Calculated properties

When SrCa2Al2As4 (C2/m) is calculated with DFT (r2SCAN), the calculated bandgap is 0.64 eV.